Simulation summary

gaseous NHEt, name: ethylaminyl radical by binary-encounter-Bethe (BEB) theory on G0W0 levels//ωB97X-D3(BJ) (remark: not checked against measurements) -> electron-impact TICS at 12 eV 0.163 Å², electron-impact TICS at 15 eV 0.846 Å², electron-impact TICS at 20 eV 2.60 Å², electron-impact TICS at 30 eV 5.33 Å², electron-impact TICS at 50 eV 7.66 Å², electron-impact TICS at 70 eV 8.20 Å²
gaseous Nb(NtBu)Cl3, name: (tert-butylimido)trichloroniobium by binary-encounter-Bethe (BEB) theory on G0W0 levels//ωB97X-D3(BJ) (remark: not checked against measurements) -> electron-impact TICS at 12 eV 0.432 Å², electron-impact TICS at 15 eV 3.62 Å², electron-impact TICS at 20 eV 10.3 Å², electron-impact TICS at 30 eV 19.5 Å², electron-impact TICS at 50 eV 26.6 Å², electron-impact TICS at 70 eV 28.0 Å²
gaseous SeOCl2, name: dichlorooxoselenium by binary-encounter-Bethe (BEB) theory on G0W0 levels//ωB97X-D3(BJ) (remark: not checked against measurements) -> electron-impact TICS at 12 eV 0.0814 Å², electron-impact TICS at 15 eV 1.36 Å², electron-impact TICS at 20 eV 4.07 Å², electron-impact TICS at 30 eV 7.84 Å², electron-impact TICS at 50 eV 11.0 Å², electron-impact TICS at 70 eV 11.7 Å²
gaseous SiH3(OH), name: silanol by binary-encounter-Bethe (BEB) theory on G0W0 levels//ωB97X-D3(BJ) (remark: not checked against measurements) -> electron-impact TICS at 12 eV 0.0157 Å², electron-impact TICS at 15 eV 0.580 Å², electron-impact TICS at 20 eV 1.96 Å², electron-impact TICS at 30 eV 4.04 Å², electron-impact TICS at 50 eV 5.72 Å², electron-impact TICS at 70 eV 6.09 Å²
gaseous SiHMe2Cl, name: chlorodimethylsilane by binary-encounter-Bethe (BEB) theory on G0W0 levels//ωB97X-D3(BJ) (remark: not checked against measurements) -> electron-impact TICS at 12 eV 0.180 Å², electron-impact TICS at 15 eV 1.54 Å², electron-impact TICS at 20 eV 4.88 Å², electron-impact TICS at 30 eV 9.44 Å², electron-impact TICS at 50 eV 12.8 Å², electron-impact TICS at 70 eV 13.3 Å²
gaseous Al(vinyl)Cl2, name: dichloro(vinyl)aluminium by binary-encounter-Bethe (BEB) theory on G0W0 levels//ωB97X-D3(BJ) (remark: not checked against measurements) -> electron-impact TICS at 12 eV 0.194 Å², electron-impact TICS at 15 eV 2.01 Å², electron-impact TICS at 20 eV 5.59 Å², electron-impact TICS at 30 eV 10.4 Å², electron-impact TICS at 50 eV 14.0 Å², electron-impact TICS at 70 eV 14.5 Å²
gaseous BCl2(hfac), name: dichloro(hexafluoroacetylacetonato)borane by binary-encounter-Bethe (BEB) theory on G0W0 levels//ωB97X-D3(BJ) (remark: not checked against measurements) -> electron-impact TICS at 12 eV 0.209 Å², electron-impact TICS at 15 eV 1.83 Å², electron-impact TICS at 20 eV 5.72 Å², electron-impact TICS at 30 eV 13.4 Å², electron-impact TICS at 50 eV 21.5 Å², electron-impact TICS at 70 eV 24.3 Å²
gaseous PF2Cl, name: chlorodifluorophosphine by binary-encounter-Bethe (BEB) theory on G0W0 levels//ωB97X-D3(BJ) (remark: not checked against measurements) -> electron-impact TICS at 12 eV 0.0508 Å², electron-impact TICS at 15 eV 0.648 Å², electron-impact TICS at 20 eV 2.11 Å², electron-impact TICS at 30 eV 4.74 Å², electron-impact TICS at 50 eV 7.23 Å², electron-impact TICS at 70 eV 8.01 Å²
gaseous TaCl4(NSi2H6), name: tetrachloro(disilylamido)tantalum by binary-encounter-Bethe (BEB) theory on Hartree-Fock orbitals with an ωB97M-V threshold (remark: not checked against measurements) -> electron-impact TICS at 12 eV 0.190 Å², electron-impact TICS at 15 eV 2.27 Å²
gaseous ZrCl4(PH3), name: tetrachloro(phosphine)zirconium by binary-encounter-Bethe (BEB) theory on G0W0 levels//ωB97X-D3(BJ) (remark: not checked against measurements) -> electron-impact TICS at 12 eV 0.316 Å², electron-impact TICS at 15 eV 3.41 Å², electron-impact TICS at 20 eV 9.28 Å², electron-impact TICS at 30 eV 16.7 Å², electron-impact TICS at 50 eV 22.1 Å², electron-impact TICS at 70 eV 22.8 Å²
gaseous [LiBr]2, name: lithium bromide dimer by binary-encounter-Bethe (BEB) theory on G0W0 levels//ωB97X-D3(BJ) (remark: not checked against measurements) -> electron-impact TICS at 12 eV 1.33 Å², electron-impact TICS at 15 eV 4.05 Å², electron-impact TICS at 20 eV 7.34 Å², electron-impact TICS at 30 eV 10.9 Å², electron-impact TICS at 50 eV 12.7 Å², electron-impact TICS at 70 eV 12.4 Å²
gaseous W(vinyl)Cl5, name: pentachloro(vinyl)tungsten by binary-encounter-Bethe (BEB) theory on G0W0 levels//ωB97X-D3(BJ) (remark: not checked against measurements) -> electron-impact TICS at 12 eV 0.779 Å², electron-impact TICS at 15 eV 4.26 Å², electron-impact TICS at 20 eV 11.1 Å², electron-impact TICS at 30 eV 20.0 Å², electron-impact TICS at 50 eV 26.6 Å², electron-impact TICS at 70 eV 27.7 Å²
gaseous SiF3(hfac), name: trifluoro(hexafluoroacetylacetonato)silane by binary-encounter-Bethe (BEB) theory on G0W0 levels//ωB97X-D3(BJ) (remark: not checked against measurements) -> electron-impact TICS at 12 eV 0.0551 Å², electron-impact TICS at 15 eV 0.488 Å², electron-impact TICS at 20 eV 2.96 Å², electron-impact TICS at 30 eV 9.77 Å², electron-impact TICS at 50 eV 17.7 Å², electron-impact TICS at 70 eV 21.0 Å²
gaseous SnCl4(py), name: tetrachloro(pyridine)tin by binary-encounter-Bethe (BEB) theory on Hartree-Fock orbitals with an ωB97M-V threshold (remark: not checked against measurements) -> electron-impact TICS at 12 eV 0.560 Å², electron-impact TICS at 15 eV 3.48 Å²
gaseous B(OEt)3, name: triethoxyborane (TEB) by binary-encounter-Bethe (BEB) theory on G0W0 levels//ωB97X-D3(BJ) (remark: not checked against measurements) -> electron-impact TICS at 12 eV 0.294 Å², electron-impact TICS at 15 eV 2.19 Å², electron-impact TICS at 20 eV 7.26 Å², electron-impact TICS at 30 eV 15.2 Å², electron-impact TICS at 50 eV 22.3 Å², electron-impact TICS at 70 eV 24.1 Å²
gaseous ReOF4, name: tetrafluorooxorhenium by binary-encounter-Bethe (BEB) theory on G0W0 levels//ωB97X-D3(BJ) (remark: not checked against measurements) -> electron-impact TICS at 12 eV 0.0330 Å², electron-impact TICS at 15 eV 0.129 Å², electron-impact TICS at 20 eV 1.49 Å², electron-impact TICS at 30 eV 4.63 Å², electron-impact TICS at 50 eV 8.00 Å², electron-impact TICS at 70 eV 9.45 Å²
gaseous C2H3F, name: fluoroethylene by binary-encounter-Bethe (BEB) theory on G0W0 levels//ωB97X-D3(BJ) (remark: not checked against measurements) -> electron-impact TICS at 12 eV 0.144 Å², electron-impact TICS at 15 eV 0.481 Å², electron-impact TICS at 20 eV 1.48 Å², electron-impact TICS at 30 eV 3.38 Å², electron-impact TICS at 50 eV 5.20 Å², electron-impact TICS at 70 eV 5.78 Å²
gaseous SnF(OH), name: fluoro(hydroxo)tin by binary-encounter-Bethe (BEB) theory on G0W0 levels//ωB97X-D3(BJ) (remark: not checked against measurements) -> electron-impact TICS at 12 eV 0.156 Å², electron-impact TICS at 15 eV 0.865 Å², electron-impact TICS at 20 eV 2.36 Å², electron-impact TICS at 30 eV 4.47 Å², electron-impact TICS at 50 eV 6.33 Å², electron-impact TICS at 70 eV 6.87 Å²
gaseous SiFBr3, name: tribromofluorosilane by binary-encounter-Bethe (BEB) theory on G0W0 levels//ωB97X-D3(BJ) (remark: not checked against measurements) -> electron-impact TICS at 12 eV 0.264 Å², electron-impact TICS at 15 eV 2.49 Å², electron-impact TICS at 20 eV 6.24 Å², electron-impact TICS at 30 eV 11.2 Å², electron-impact TICS at 50 eV 14.9 Å², electron-impact TICS at 70 eV 15.4 Å²
gaseous NiCl2(OMe2), name: dichloro(dimethyl ether)nickel by binary-encounter-Bethe (BEB) theory on G0W0 levels//ωB97X-D3(BJ) (remark: not checked against measurements) -> electron-impact TICS at 12 eV 0.403 Å², electron-impact TICS at 15 eV 2.21 Å², electron-impact TICS at 20 eV 5.60 Å², electron-impact TICS at 30 eV 10.8 Å², electron-impact TICS at 50 eV 15.5 Å², electron-impact TICS at 70 eV 16.9 Å²
gaseous HfCl3(OAc), name: (acetato)trichlorohafnium by binary-encounter-Bethe (BEB) theory on G0W0 levels//ωB97X-D3(BJ) (remark: not checked against measurements) -> electron-impact TICS at 12 eV 0.0844 Å², electron-impact TICS at 15 eV 2.37 Å², electron-impact TICS at 20 eV 7.11 Å², electron-impact TICS at 30 eV 13.9 Å², electron-impact TICS at 50 eV 19.7 Å², electron-impact TICS at 70 eV 21.1 Å²
gaseous ZnEtF, name: ethylfluorozinc by binary-encounter-Bethe (BEB) theory on G0W0 levels//ωB97X-D3(BJ) (remark: not checked against measurements) -> electron-impact TICS at 12 eV 0.153 Å², electron-impact TICS at 15 eV 0.856 Å², electron-impact TICS at 20 eV 2.80 Å², electron-impact TICS at 30 eV 5.89 Å², electron-impact TICS at 50 eV 8.76 Å², electron-impact TICS at 70 eV 9.68 Å²
gaseous Zr(CF3)Cl3, name: trichloro(trifluoromethyl)zirconium by binary-encounter-Bethe (BEB) theory on G0W0 levels//ωB97X-D3(BJ) (remark: not checked against measurements) -> electron-impact TICS at 12 eV 0.0335 Å², electron-impact TICS at 15 eV 1.49 Å², electron-impact TICS at 20 eV 5.47 Å², electron-impact TICS at 30 eV 11.4 Å², electron-impact TICS at 50 eV 16.7 Å², electron-impact TICS at 70 eV 18.2 Å²
gaseous BCl2(NSi2H6), name: dichloro(disilylamino)borane by binary-encounter-Bethe (BEB) theory on G0W0 levels//ωB97X-D3(BJ) (remark: not checked against measurements) -> electron-impact TICS at 12 eV 0.169 Å², electron-impact TICS at 15 eV 2.31 Å², electron-impact TICS at 20 eV 7.00 Å², electron-impact TICS at 30 eV 13.4 Å², electron-impact TICS at 50 eV 18.1 Å², electron-impact TICS at 70 eV 18.7 Å²
gaseous MoO3, name: molybdenum trioxide by binary-encounter-Bethe (BEB) theory on Hartree-Fock orbitals with an ωB97M-V threshold (remark: not checked against measurements) -> electron-impact TICS at 12 eV 0.0584 Å², electron-impact TICS at 15 eV 0.600 Å², electron-impact TICS at 20 eV 2.09 Å²
gaseous GeCl3I, name: trichloroiodogermane by binary-encounter-Bethe (BEB) theory on G0W0 levels//ωB97X-D3(BJ) (remark: not checked against measurements) -> electron-impact TICS at 12 eV 0.468 Å², electron-impact TICS at 15 eV 3.03 Å², electron-impact TICS at 20 eV 7.71 Å², electron-impact TICS at 30 eV 13.6 Å², electron-impact TICS at 50 eV 17.7 Å², electron-impact TICS at 70 eV 18.0 Å²
gaseous MnBr2, name: manganese dibromide by binary-encounter-Bethe (BEB) theory on G0W0 levels//ωB97X-D3(BJ) (remark: not checked against measurements) -> electron-impact TICS at 12 eV 0.632 Å², electron-impact TICS at 15 eV 2.75 Å², electron-impact TICS at 20 eV 5.74 Å², electron-impact TICS at 30 eV 9.26 Å², electron-impact TICS at 50 eV 11.6 Å², electron-impact TICS at 70 eV 11.9 Å²
gaseous CF3NO, name: trifluoronitrosomethane by binary-encounter-Bethe (BEB) theory on G0W0 levels//ωB97X-D3(BJ) (remark: not checked against measurements) -> electron-impact TICS at 12 eV 0.0564 Å², electron-impact TICS at 15 eV 0.246 Å², electron-impact TICS at 20 eV 0.981 Å², electron-impact TICS at 30 eV 3.23 Å², electron-impact TICS at 50 eV 5.94 Å², electron-impact TICS at 70 eV 7.14 Å²
gaseous ZrF3(NH2), name: amidotrifluorozirconium by binary-encounter-Bethe (BEB) theory on G0W0 levels//ωB97X-D3(BJ) (remark: not checked against measurements) -> electron-impact TICS at 12 eV 0.125 Å², electron-impact TICS at 15 eV 0.488 Å², electron-impact TICS at 20 eV 2.35 Å², electron-impact TICS at 30 eV 5.36 Å², electron-impact TICS at 50 eV 8.44 Å², electron-impact TICS at 70 eV 9.67 Å²
gaseous Se(CF3)2, name: bis(trifluoromethyl)selenium by binary-encounter-Bethe (BEB) theory on G0W0 levels//ωB97X-D3(BJ) (remark: not checked against measurements) -> electron-impact TICS at 12 eV 0.203 Å², electron-impact TICS at 15 eV 0.782 Å², electron-impact TICS at 20 eV 2.46 Å², electron-impact TICS at 30 eV 6.42 Å², electron-impact TICS at 50 eV 10.8 Å², electron-impact TICS at 70 eV 12.5 Å²
gaseous NHMe, name: methylaminyl radical by binary-encounter-Bethe (BEB) theory on Hartree-Fock orbitals with an ωB97M-V threshold (remark: not checked against measurements; its ionization threshold is unsure) -> electron-impact TICS at 12 eV 0.102 Å², electron-impact TICS at 15 eV 0.462 Å²